Simulation summary

Pt overlayer on Pd/Au(111) (+1% applied strain, 300 °C, 100 Pa); PBE (remark: counted from water less hydrogen); energy of adsorbed O: 0.47 eV
Cu/Ru(0001) under −1% strain at 200 °C and 100 Pa; RPBE (remark: counted from water less hydrogen); energy of adsorbed O: 0.78 eV
+2% strained Ir(111) at 100 Pa and 300 °C; PBE (remark: counted from water less hydrogen); energy of adsorbed O: 0.95 eV
Cu3Pd on the Ir(111) substrate at a temperature of 150 °C and a pressure of 100 Pa; PBE (remark: counted from water less hydrogen); energy of adsorbed O: 0.67 eV